Computed values

Q: What does r2SCAN with HSE06 band edges give for ReSb on amorphous SiO2 (remark: a learned potential made the glass; doubtful)?
A: The p-type barrier height is 4.80 eV.

Task: estimate the r2SCAN with HSE06 band edges result for amorphous ZrO2 covered by TaW (remark: a learned potential made the glass; doubtful).
Answer: p-type barrier height 3.94 eV

Task: estimate the r2SCAN with hybrid band edges result for amorphous Al0.7P0.3O1.8 on GaN (remark: a learned potential made the glass).
Answer: ΔEv (barrier for holes) 2.12 eV

Task: estimate the r2SCAN with hybrid band edges result for amorphous Al0.8Y0.2O1.5 on GaN (remark: a learned potential made the glass).
Answer: ΔEv (barrier for holes) 1.54 eV

Task: estimate the r2SCAN with HSE06 band edges result for amorphous HfO2 covered by Sb3Au (remark: a learned potential made the glass; doubtful).
Answer: p-type barrier height 3.34 eV

Task: estimate the r2SCAN with HSE06 band edges result for amorphous Al2O3 covered by Bi3Nb (remark: a learned potential made the glass; doubtful).
Answer: p-type barrier height 4.16 eV

Task: estimate the r2SCAN with HSE06 band edges result for amorphous HfO2 covered by Hf3Ti (remark: a learned potential made the glass; doubtful).
Answer: p-type barrier height 4.25 eV

Q: What does r2SCAN with HSE06 band edges give for amorphous SiO2 covered by Be3Ca (remark: a learned potential made the glass; doubtful)?
A: The p-type barrier height is 6.15 eV.

Task: estimate the r2SCAN with HSE06 band edges result for amorphous ZrO2 covered by CuMo (remark: a learned potential made the glass; doubtful).
Answer: p-type barrier height 3.91 eV

Task: estimate the r2SCAN+rVV10 with HSE06 band edges result for a Zr2Ni (211)/Bi2Se3 (0001) Schottky contact (remark: this method failed a lab check: a barrier's change between two metals on one substrate).
Answer: p-type barrier height 0.734 eV

Task: estimate the r2SCAN with HSE06 band edges result for amorphous Al2O3 covered by Ca (remark: a learned potential made the glass; doubtful).
Answer: p-type barrier height 5.11 eV

Q: What does r2SCAN with HSE06 band edges give for amorphous Al2O3 covered by Fe3Hf (remark: a learned potential made the glass; doubtful)?
A: The p-type barrier height is 4.46 eV.

Q: What does r2SCAN with HSE06 band edges give for AuMn on amorphous HfO2 (remark: a learned potential made the glass; doubtful)?
A: The p-type barrier height is 3.35 eV.

Task: estimate the r2SCAN with HSE06 band edges result for amorphous Al2O3 covered by Nb3Sb (remark: a learned potential made the glass; doubtful).
Answer: p-type barrier height 4.31 eV

Task: estimate the r2SCAN with HSE06 band edges result for amorphous HfO2 covered by AuPd (remark: a learned potential made the glass; doubtful).
Answer: p-type barrier height 2.79 eV

Q: What does r2SCAN with HSE06 band edges give for amorphous HfSiO4 covered by InW (remark: a learned potential made the glass; doubtful)?
A: The p-type barrier height is 4.49 eV.

Task: estimate the r2SCAN with HSE06 band edges result for amorphous HfO2 covered by Pt3Ti (remark: a learned potential made the glass; doubtful).
Answer: p-type barrier height 3.29 eV

Q: What does r2SCAN with HSE06 band edges give for amorphous HfO2 covered by Hf3Ni (remark: a learned potential made the glass; doubtful)?
A: The p-type barrier height is 4.39 eV.

Q: What does r2SCAN with HSE06 band edges give for amorphous ZrO2 covered by Pd3Co (remark: a learned potential made the glass; doubtful)?
A: The p-type barrier height is 3.10 eV.

Task: estimate the r2SCAN with HSE06 band edges result for amorphous HfO2 covered by Be3Pt (remark: a learned potential made the glass; doubtful).
Answer: p-type barrier height 4.18 eV

Task: estimate the r2SCAN with HSE06 band edges result for amorphous Al2O3 covered by CuHf (remark: a learned potential made the glass; doubtful).
Answer: p-type barrier height 4.66 eV

Task: estimate the r2SCAN+rVV10 with HSE06 band edges result for a TiAl (001)/Bi2OS2 (001) Schottky contact (remark: this method failed a lab check: a barrier's change between two metals on one substrate).
Answer: p-type barrier height 1.77 eV

Q: What does r2SCAN+rVV10 with HSE06 band edges give for a ScPd3 (111)/Bi2Se3 (0001) Schottky contact (remark: this method failed a lab check: a barrier's change between two metals on one substrate)?
A: The p-type barrier height is 1.20 eV.

Q: What does r2SCAN with HSE06 band edges give for amorphous HfSiO4 covered by Ir3Ru (remark: a learned potential made the glass; doubtful)?
A: The p-type barrier height is 3.89 eV.